DFT results

Compound & Space group & Case & Functional & Remark & Electron effective mass [electron masses] & expt. \\
\hline
Pb2Y2ZnW2O12 & R-3, #148 & biaxial ε_∥ = -0.5%, (0001) plane & DFT-r2SCAN & - & 1.88 & - \\
In3Al3P2As4 & P3m1, #156 & biaxial ε_∥ = -0.75%, (0001) plane & DFT-PBEsol & - & 0.06 & - \\
LaGaN2 & P3121, #152 & under uniaxial strain of -3.6% in the [0001] direction & DFT-PBEsol & doubtful: two programs disagree under PBEsol & 1.27 & - \\
Hg4P6N12O & I-43m, #217 & - & DFT (LDA) & - & 0.82 & - \\
spinel ZnGa2O4 & - & biaxial ε_∥ = +1.5%, (001) plane & DFT-HSE06 & - & 0.27 & - \\
C4H6N4O3Se2 & P-1 & - & r2SCAN+D3(BJ)-ATM & - & 2.85 & - \\
C10H8I2N2Pt & C2/c, #15 & - & HSE06+D3(BJ) & doubtful & 2.68 & - \\
In2O3 & C2/m, #12 & external pressure of 15 GPa & DFT-PBEsol & - & 0.16 & In2O3 (Ia-3) at ambient pressure: electron mass 0.3 m_e (crystalline) \\